Within PBEsol, a (11-20) slab of LiNiOS (P3m1, no. 156) (4.5 Å thick) is found to have a mean density of states in a window of roughly ±0.2 eV centred on E_F of 0.671 states/eV per atom.
A (11-20) slab of PtSeTe (P3m1, no. 156) (5.9 Å thick) was studied in PBE (remark: doubtful), where its mean density of states in a window of roughly ±0.2 eV centred on E_F equals 0.410 states/eV per atom.